Compound & Space group & Theory & Magnetization M [μB per atom] \\
\hline
Ca3YTe4 & Pm-3m & DFT (LDA) & 0.00 \\